Formula  Symmetry  Case  Method  Remark  Electron affinity χ [eV]
KLi2AcBi2  P-3m1  (11-20) surface, 9.8 Å film  r²SCAN  -  2.5
BiInCsH(11-20) surface  No. 156  9.5 Å slab  MVS  -  2.2
MoWS₂Te₂  -  As substitutional on S (next to 1 Mo and 2 W) in a sheet, site fraction 1/12  GGA-PBEsol  doubtful  4.4
MgBa₂O₃(001) surface  No. 15  6.2 Å slab  WC  -  0.7
HgFr₂F₂Cl₂(100) surface  No. 139  9.9 Å slab  GGA-PBEsol  -  3.1
ZrCdF₆(001) surface  No. 225  16.9 Å slab  HSE06  -  3.6
Ge₅S₂Se₂Te(11-20) surface  No. 160  7.8 Å slab  HSE06  -  3.8
ZnLiNaSe₂(110) surface  No. 12  7.6 Å slab  HISS  -  2.7
GeSi₂(100) surface  No. 141  film thickness: 7.8 Å, termination: H  GGA-PBEsol  -  3.5
SnPb₂Mg₂S₅(11-20) surface  No. 166  3.9 Å slab  r²SCAN  -  2.9
InCaBr₃  -  (010) film, ca. 14 Å thick, outermost indium exchanged for thallium  r²SCAN  -  2.5
Zn₃Mg₂Te₅(100) surface  No. 119  4.4 Å slab  r²SCAN  -  3.0